DFT results

r2SCAN with hybrid band edges run on a-Mg2Ta2O7/4H-SiC insulator-semiconductor interface (remark: a learned potential made the glass; this method failed a lab check: barrier for electrons) finished: conduction band discontinuity ΔE_c (positive if higher in Mg2Ta2O7) = 0.612 eV
r2SCAN+rVV10 with HSE06 band edges run on MnGa(110) (P4/mmm) on top of LaAlO3(100) (Pm-3m) (remark: this method failed a lab check: a barrier's change between two metals on one substrate) finished: Φ_Bn = 0.862 eV, Φ_Bp = 4.01 eV
r2SCAN+rVV10 with HSE06 band edges run on Ti3Al(0001) (P63/mmc) on top of MgBr2(0001) (P-3m1) (remark: this method failed a lab check: a barrier's change between two metals on one substrate) finished: Φ_Bn = 0.915 eV, Φ_Bp = 4.54 eV
r2SCAN with HSE06 band edges run on ZnS(001)–Rh2Si interface (remark: this method failed a lab check: a barrier's change between two contacts on one III–V crystal; this method failed a lab check: a barrier's change between two nitrides or other such compounds on Si or Ge) finished: Φ_Bn = 1.37 eV, Φ_Bp = 1.99 eV
r2SCAN+rVV10 with HSE06 band edges run on Pt2B(0001) (P63/mmc) on top of Bi4O7(110) (P-1) (remark: this method failed a lab check: a barrier's change between two metals on one substrate) finished: Φ_Bn = 0.864 eV, Φ_Bp = 1.23 eV
r2SCAN+rVV10 with HSE06 band edges run on Au(111) (Fm-3m) on top of Li3Sb(110) (Fm-3m), lattice match 3 (remark: this method failed a lab check: a barrier's change between two metals on one substrate) finished: Φ_Bn = 0.585 eV, Φ_Bp = 0.443 eV
r2SCAN+rVV10 with HSE06 band edges run on Pm-3m TmIn3(100) on Fm-3m BaS(100), fit 2 (remark: this method failed a lab check: a barrier's change between two metals on one substrate; 4f levels left out) finished: Φ_Bn = 0.240 eV, Φ_Bp = 2.82 eV
r2SCAN+rVV10 with HSE06 band edges run on Cmcm Hf3AlN(001) on P63mc GaN(0001)A, fit 3 (remark: this method failed a lab check: a barrier's change between two metals on one substrate) finished: Φ_Bn = 0.899 eV, Φ_Bp = 2.30 eV
r2SCAN+rVV10 with HSE06 band edges run on NbC(100) (Fm-3m) on top of CaO(100) (Fm-3m), lattice match 2 (remark: this method failed a lab check: a barrier's change between two metals on one substrate) finished: Φ_Bn = 2.47 eV, Φ_Bp = 2.85 eV
r2SCAN+rVV10 with HSE06 band edges run on RuO2(110) (P42/mnm) on top of ZrSiO4(100) (I41/amd) (remark: this method failed a lab check: a barrier's change between two metals on one substrate) finished: Φ_Bn = 3.50 eV, Φ_Bp = 2.99 eV
r2SCAN+rVV10 with HSE06 band edges run on Ir2P(110) (Fm-3m) on top of AlGaN2(100) (Pmc21) [wurtzite (11-20)] (remark: this method failed a lab check: a barrier's change between two metals on one substrate) finished: Φ_Bn = 2.13 eV, Φ_Bp = 2.26 eV
r2SCAN+rVV10 with HSE06 band edges run on Ti(10-10) (P63/mmc) on top of Ga2O3(100) (C2/m) (remark: this method failed a lab check: a barrier's change between two metals on one substrate) finished: Φ_Bn = 0.165 eV, Φ_Bp = 4.00 eV
r2SCAN+rVV10 with HSE06 band edges run on Co(100) (Fm-3m) on top of ZnS(100) (F-43m) (remark: this method failed a lab check: a barrier's change between two metals on one substrate) finished: Φ_Bn = 2.01 eV, Φ_Bp = 1.40 eV
r2SCAN with HSE06 band edges run on Ge(110)–Zr interface finished: Φ_Bn = 0.622 eV, Φ_Bp = 0.0303 eV
r2SCAN with HSE06 band edges run on CdSe(0001)–Pt interface (remark: this method failed a lab check: a barrier's change between two contacts on one III–V crystal; this method failed a lab check: a barrier's change between two nitrides or other such compounds on Si or Ge) finished: Φ_Bn = -0.251 eV, Φ_Bp = 1.67 eV [lab value: Pt on CdSe: Schottky barrier for electrons 0.37 eV (300 K, n-type, highest reported value)]
r2SCAN+rVV10 with HSE06 band edges run on V3B2(100) (P4/mbm) on top of GeO2(100) (P42/mnm), lattice match 3 (remark: this method failed a lab check: a barrier's change between two metals on one substrate) finished: Φ_Bn = 0.0861 eV, Φ_Bp = 3.66 eV
r2SCAN+rVV10 with HSE06 band edges run on RuB2(001) (Pmmn) on top of GeO2(110) (P42/mnm) (remark: this method failed a lab check: a barrier's change between two metals on one substrate) finished: Φ_Bn = 0.557 eV, Φ_Bp = 3.19 eV
r2SCAN+rVV10 with HSE06 band edges run on PdSi(111) (Pnma) on top of CaO(100) (Fm-3m), lattice match 2 (remark: this method failed a lab check: a barrier's change between two metals on one substrate) finished: Φ_Bn = 1.76 eV, Φ_Bp = 3.55 eV
r2SCAN+rVV10 with HSE06 band edges run on Ta2Ni(110) (I4/mcm) on top of CaSb2O6(11-20) (P-31m) (remark: this method failed a lab check: a barrier's change between two metals on one substrate) finished: Φ_Bn = 0.577 eV, Φ_Bp = 4.23 eV
r2SCAN with HSE06 band edges run on GaP(001)–ScSi interface (remark: this method failed a lab check: a barrier's change between two contacts on one III–V crystal; this method failed a lab check: a barrier's change between two nitrides or other such compounds on Si or Ge) finished: Φ_Bn = 0.874 eV, Φ_Bp = 1.36 eV
r2SCAN+rVV10 with HSE06 band edges run on IrO2(110)/antimonene monolayer (remark: the sheet didn't stay whole; this method failed a lab check: a barrier's change between two contacts, against spectra) finished: Φ_Bn = 0.823 eV, Φ_Bp = 0.646 eV
r2SCAN with HSE06 band edges run on Ga2AsSb(110)–Na interface (remark: this method failed a lab check: a barrier's change between two contacts on one III–V crystal; this method failed a lab check: a barrier's change between two nitrides or other such compounds on Si or Ge) finished: Φ_Bn = -0.0503 eV, Φ_Bp = 0.462 eV
r2SCAN+rVV10 with HSE06 band edges run on Pt(110)/Sb2Te3 monolayer (remark: the sheet didn't stay whole; this method failed a lab check: a barrier's change between two contacts, against spectra) finished: Φ_Bn = -0.0715 eV, Φ_Bp = 0.805 eV
r2SCAN+rVV10 with HSE06 band edges run on Au(111) (Fm-3m) on top of Ga2O3(0001) (R-3c) (remark: this method failed a lab check: a barrier's change between two metals on one substrate) finished: Φ_Bn = 2.21 eV, Φ_Bp = 2.42 eV [lab value: Au on Ga2O3 (β): Schottky barrier for electrons 1.1 eV (n-type, e-beam evaporated contact, ideality factor 1.08, I-V)]
r2SCAN+rVV10 with HSE06 band edges run on In(101) (I4/mmm) on top of Ag3AsSe3(11-20) (R3c) (remark: this method failed a lab check: a barrier's change between two metals on one substrate) finished: Φ_Bn = 1.12 eV, Φ_Bp = 0.231 eV
r2SCAN+rVV10 with HSE06 band edges run on P21/m Ta2Se3(10-1) on P-3m1 La2O3(0001) (remark: this method failed a lab check: a barrier's change between two metals on one substrate) finished: Φ_Bn = 2.51 eV, Φ_Bp = 2.77 eV
r2SCAN+rVV10 with HSE06 band edges run on Nb2GaC(0001) (P63/mmc) on top of ZrO2(111) (Fm-3m) (remark: this method failed a lab check: a barrier's change between two metals on one substrate) finished: Φ_Bn = 1.03 eV, Φ_Bp = 3.97 eV
r2SCAN+rVV10 with HSE06 band edges run on LaSn3(110) (Pm-3m) on top of KBr(100) (Fm-3m), lattice match 2 (remark: this method failed a lab check: a barrier's change between two metals on one substrate) finished: Φ_Bn = 1.22 eV, Φ_Bp = 4.29 eV
r2SCAN+rVV10 with HSE06 band edges run on Fddd TiSi2(010) on Cmc21 Mg2PN3(100) (remark: this method failed a lab check: a barrier's change between two metals on one substrate) finished: Φ_Bn = 2.65 eV, Φ_Bp = 2.50 eV
r2SCAN+rVV10 with HSE06 band edges run on TaC(100) (Fm-3m) on top of Al2O3(01-12) (R-3c) (remark: this method failed a lab check: a barrier's change between two metals on one substrate) finished: Φ_Bn = 3.52 eV, Φ_Bp = 4.68 eV
r2SCAN+rVV10 with HSE06 band edges run on C2/m NbAs2(20-1) on Fm-3m MgO(100) (remark: this method failed a lab check: a barrier's change between two metals on one substrate) finished: Φ_Bn = 4.95 eV, Φ_Bp = 1.74 eV
r2SCAN+rVV10 with HSE06 band edges run on Mg(0001)/WS2 monolayer (remark: this method failed a lab check: a barrier's change between two contacts, against spectra) finished: Φ_Bn = 0.468 eV, Φ_Bp = 1.60 eV